| Formula | Space group | Case | Theory | ¹⁴N nuclear quadrupole coupling constant [MHz] | net unpaired spin inside the atomic Voronoi polyhedron [electrons] |
|---|---|---|---|---|---|
| β-Si3N4 | P6_3/m | antisite N on the Si sublattice (N_{Si}), charge +2, spin 1/2, about Cs symmetry, nucleus: N with 2 Si at 1.72 Å, with the most spin | r2SCAN on HSE06 geometries | 5.01 | 0.762 |